First-principles data

Task: estimate the SCAN result for Bi on the Sb site (BiSb) in Sn<sub>2</sub>Sb<sub>2</sub>Te<sub>5</sub> (space group P-3m1) (substitution level 1/8).
Answer: calculated max. energy gap near E<sub>F</sub> 0.316 eV and calculated E<sub>LUMO</sub> − E<sub>HOMO</sub> 0.316 eV

Task: estimate the SOGGA result for the (11-20) surface of ScAu2AgGa2 (space group P-3m1) (4.4 Å film) (remark: doubtful: it includes the strain energy of another functional's geometry).
Answer: surface formation energy 1.22 J/m^2